DFT results

Interstitial N in 4H-SiC (P63mc) (net spin 0 μB at charge +1 and 1 μB at charge 0) was studied in DD-r²SCAN (remark: such values missed their lab check), where its reorganisation energy λ for q = +1, starting at the q = 0 equilibrium geometry equals 0.45 eV, its dimensionless Huang–Rhys coupling constant S for the defect relaxing in charge state +1 from its charge 0 geometry equals 5.6, its effective phonon energy ħΩ in charge state +1, along the +1/0 configuration coordinate equals 73 meV, its reorganisation energy λ for q = 0, starting at the q = +1 equilibrium geometry equals 0.49 eV, its dimensionless Huang–Rhys coupling constant S for the defect relaxing in charge state 0 from its charge +1 geometry equals 5.8 and its effective phonon energy ħΩ in charge state 0, along the +1/0 configuration coordinate equals 78 meV.

Within HISS, a hafnium monovacancy (VHf) in hafnon (HfSiO$_{4}$) (μ$_{tot}$(q = -1) = 1 μB, μ$_{tot}$(q = -2) = 0 μB) (remark: one charge is never the lowest (negative U); such values missed their lab check) is found to have a reorganisation energy λ for q = -1, starting at the q = -2 equilibrium geometry of 1.59 eV, a dimensionless Huang–Rhys coupling constant S for the defect relaxing in charge state -1 from its charge -2 geometry of 38, an effective phonon energy ħΩ in charge state -1, along the -1/-2 configuration coordinate of 37 meV, a reorganisation energy λ for q = -2, starting at the q = -1 equilibrium geometry of 1.69 eV, a dimensionless Huang–Rhys coupling constant S for the defect relaxing in charge state -2 from its charge -1 geometry of 35 and an effective phonon energy ħΩ in charge state -2, along the -1/-2 configuration coordinate of 44 meV.

Gallium-site gold (AuGa) in cubic GaP (μ$_{tot}$(q = +1) = 3 μB, μ$_{tot}$(q = 0) = 2 μB) was studied in DD-r²SCAN (remark: the spin is unsure; such values missed their lab check), where its reorganisation energy λ for q = +1, starting at the q = 0 equilibrium geometry equals 0.15 eV, its dimensionless Huang–Rhys coupling constant S for the defect relaxing in charge state +1 from its charge 0 geometry equals 10, its effective phonon energy ħΩ in charge state +1, along the +1/0 configuration coordinate equals 13 meV, its reorganisation energy λ for q = 0, starting at the q = +1 equilibrium geometry equals 0.16 eV, its dimensionless Huang–Rhys coupling constant S for the defect relaxing in charge state 0 from its charge +1 geometry equals 10 and its effective phonon energy ħΩ in charge state 0, along the +1/0 configuration coordinate equals 14 meV.

A hafnium monovacancy (VHf) in monoclinic HfO$_{2}$ (M$_{tot}$ = 0 μ_B at q = -2, M$_{tot}$ = 1 μ_B at q = -3, metastable state at q = -2) was studied in r2SCAN (remark: one charge is never the lowest (negative U); such values missed their lab check), where its reorganisation energy λ for q = -3, starting at the q = -2 equilibrium geometry equals 4.19 eV.

Within r2SCAN, the gold interstitial (Au$_{i}$) in β-Si$_{3}$N$_{4}$ (μ$_{tot}$(q = -2) = 1 μB, μ$_{tot}$(q = -3) = 0 μB) (remark: one charge is never the lowest (negative U); such values missed their lab check) is found to have a reorganisation energy λ for q = -2, starting at the q = -3 equilibrium geometry of 1.04 eV, a dimensionless Huang–Rhys coupling constant S for the defect relaxing in charge state -2 from its charge -3 geometry of 16, an effective phonon energy ħΩ in charge state -2, along the -2/-3 configuration coordinate of 57 meV, a reorganisation energy λ for q = -3, starting at the q = -2 equilibrium geometry of 1.07 eV, a dimensionless Huang–Rhys coupling constant S for the defect relaxing in charge state -3 from its charge -2 geometry of 15 and an effective phonon energy ħΩ in charge state -3, along the -2/-3 configuration coordinate of 66 meV.

The ruthenium interstitial (Ru$_{i}$) in corundum (Al$_{2}$O$_{3}$) (μ$_{tot}$(q = 0) = 2 μB, μ$_{tot}$(q = -1) = 1 μB) was studied in HISS (remark: the spin is unsure; a lower electronic state was found; one charge is never the lowest (negative U); such values missed their lab check), where its reorganisation energy λ for q = 0, starting at the q = -1 equilibrium geometry equals 2.60 eV.

Within HISS, oxygen-site nitrogen (NO) in ZnGaInO$_{4}$ (P2/m, #10) (cation-ordered structure, O site coordinated by 3 In + 1 Zn (mean distance 2.12 Å), total magnetic moment 0 μB for q = +5 and 1 μB for q = +4) (remark: it has rearranged away from the named sites; an unsure charge correction; such values missed their lab check) is found to have a reorganisation energy λ for q = +5, starting at the q = +4 equilibrium geometry of 1.63 eV, a dimensionless Huang–Rhys coupling constant S for the defect relaxing in charge state +5 from its charge +4 geometry of 50, an effective phonon energy ħΩ in charge state +5, along the +5/+4 configuration coordinate of 29 meV, a reorganisation energy λ for q = +4, starting at the q = +5 equilibrium geometry of 1.75 eV, a dimensionless Huang–Rhys coupling constant S for the defect relaxing in charge state +4 from its charge +5 geometry of 52 and an effective phonon energy ħΩ in charge state +4, along the +5/+4 configuration coordinate of 31 meV.

Oxygen-site nitrogen (NO) in beta-Ga$_{2}$O$_{3}$ (at the O site with 4 Ga neighbors (average distance 2.01 Å), spin moment 1 μB in the 0 charge state and 0 μB in the -1 charge state, with the 0 charge state in a metastable structure) was studied in DD-r²SCAN (remark: such values missed their lab check), where its reorganisation energy λ for q = 0, starting at the q = -1 equilibrium geometry equals 1.38 eV, its dimensionless Huang–Rhys coupling constant S for the defect relaxing in charge state 0 from its charge -1 geometry equals 41, its effective phonon energy ħΩ in charge state 0, along the 0/-1 configuration coordinate equals 29 meV, its reorganisation energy λ for q = -1, starting at the q = 0 equilibrium geometry equals 1.71 eV, its dimensionless Huang–Rhys coupling constant S for the defect relaxing in charge state -1 from its charge 0 geometry equals 38 and its effective phonon energy ħΩ in charge state -1, along the 0/-1 configuration coordinate equals 41 meV.

Within r2SCAN, Sn on Si's site next to a vacancy of O in α-quartz SiO2 (P3221) (net spin 0 μB at charge 0 and 1 μB at charge -1) (remark: such values missed their lab check) is found to have a reorganisation energy λ for q = 0, starting at the q = -1 equilibrium geometry of 1.61 eV, a dimensionless Huang–Rhys coupling constant S for the defect relaxing in charge state 0 from its charge -1 geometry of 71, an effective phonon energy ħΩ in charge state 0, along the 0/-1 configuration coordinate of 19 meV, an effective phonon energy ħΩ in charge state -1, along the 0/-1 configuration coordinate of 21 meV and a full width at half maximum of the emission band at 0 K for hole capture at charge -1 of 0.58 eV.

Interstitial W in zinc-blende SiGe (F-43m) (an ordered alloy, net spin 1 μB at charge +1 and 0 μB at charge 0) was studied in DD-r²SCAN (remark: such values missed their lab check), where its reorganisation energy λ for q = +1, starting at the q = 0 equilibrium geometry equals 0.09 eV, its dimensionless Huang–Rhys coupling constant S for the defect relaxing in charge state +1 from its charge 0 geometry equals 5.1, its effective phonon energy ħΩ in charge state +1, along the +1/0 configuration coordinate equals 17 meV, its reorganisation energy λ for q = 0, starting at the q = +1 equilibrium geometry equals 0.09 eV, its dimensionless Huang–Rhys coupling constant S for the defect relaxing in charge state 0 from its charge +1 geometry equals 4.7 and its effective phonon energy ħΩ in charge state 0, along the +1/0 configuration coordinate equals 19 meV.

Pb on Ga's site in wurtzite GaN (P63mc) (net spin 0 μB at charge +1 and 1 μB at charge 0) was studied in HSE06 (remark: such values missed their lab check), where its reorganisation energy λ for q = +1, starting at the q = 0 equilibrium geometry equals 0.72 eV, its dimensionless Huang–Rhys coupling constant S for the defect relaxing in charge state +1 from its charge 0 geometry equals 10, its effective phonon energy ħΩ in charge state +1, along the +1/0 configuration coordinate equals 66 meV, its effective phonon energy ħΩ in charge state 0, along the +1/0 configuration coordinate equals 57 meV and its full width at half maximum of the emission band at 0 K for hole capture at charge 0 equals 0.52 eV.

Zirconium-site aluminum (AlZr) in baddeleyite (ZrO$_{2}$) (μ$_{tot}$(q = 0) = 1 μB, μ$_{tot}$(q = -1) = 0 μB) was studied in HISS (remark: the same atoms are lower as another defect; such values missed their lab check), where its reorganisation energy λ for q = 0, starting at the q = -1 equilibrium geometry equals 1.57 eV, its dimensionless Huang–Rhys coupling constant S for the defect relaxing in charge state 0 from its charge -1 geometry equals 38, its effective phonon energy ħΩ in charge state 0, along the 0/-1 configuration coordinate equals 38 meV, its reorganisation energy λ for q = -1, starting at the q = 0 equilibrium geometry equals 1.59 eV, its dimensionless Huang–Rhys coupling constant S for the defect relaxing in charge state -1 from its charge 0 geometry equals 38 and its effective phonon energy ħΩ in charge state -1, along the 0/-1 configuration coordinate equals 38 meV.

P on O's site in MgO (Fm-3m) (net spin 1 μB at charge +2 and 2 μB at charge +1) was studied in r2SCAN (remark: one charge is never the lowest (negative U); a lower electronic state was found; such values missed their lab check), where its reorganisation energy λ for q = +2, starting at the q = +1 equilibrium geometry equals 1.19 eV and its reorganisation energy λ for q = +1, starting at the q = +2 equilibrium geometry equals 3.33 eV.

Within r2SCAN, Zn on La's site in hexagonal La2O3 (P-3m1) (net spin 3 μB at charge +2 and 2 μB at charge +1) (remark: the same atoms are lower as another defect; the spin is unsure; one charge would lose its carrier to a band; such values missed their lab check) is found to have a reorganisation energy λ for q = +1, starting at the q = +2 equilibrium geometry of 0.71 eV.

Within r2SCAN, hafnium-site copper (CuHf) in ZrHfO$_{4}$ (Pc, #7) (M$_{tot}$ = 3 μ_B at q = +2, M$_{tot}$ = 4 μ_B at q = +1, metastable state at q = +2) (remark: the same atoms are lower as another defect; may be a broken-symmetry spin state; one charge is never the lowest (negative U); the spin is unsure; one charge would lose its carrier to a band; from an extrapolated curve; such values missed their lab check) is found to have a reorganisation energy λ for q = +2, starting at the q = +1 equilibrium geometry of 0.38 eV and a dimensionless Huang–Rhys coupling constant S for the defect relaxing in charge state +2 from its charge +1 geometry of 8.4.

The hydrogen interstitial (H$_{i}$) in Ge-I (μ$_{tot}$(q = +1) = 0 μB, μ$_{tot}$(q = 0) = 1 μB) was studied in HISS (remark: one charge is never the lowest (negative U); such values missed their lab check), where its reorganisation energy λ for q = +1, starting at the q = 0 equilibrium geometry equals 0.06 eV, its dimensionless Huang–Rhys coupling constant S for the defect relaxing in charge state +1 from its charge 0 geometry equals 3.2, its effective phonon energy ħΩ in charge state +1, along the +1/0 configuration coordinate equals 18 meV, its reorganisation energy λ for q = 0, starting at the q = +1 equilibrium geometry equals 0.05 eV, its dimensionless Huang–Rhys coupling constant S for the defect relaxing in charge state 0 from its charge +1 geometry equals 3.0 and its effective phonon energy ħΩ in charge state 0, along the +1/0 configuration coordinate equals 17 meV.